formula	symmetry	functional	mean distance from Sc to its 2 nearest neighbours [Å]
ScInSi2O7	Imma, orthorhombic	r²SCAN	2.018